Computed values

ordered AgBr0.75Cl0.25 (space group Pm-3m), neutral hydrogen in an interstitial position, pure-element reservoirs, 32-atom supercell / PBE / energy of formation 1.42 eV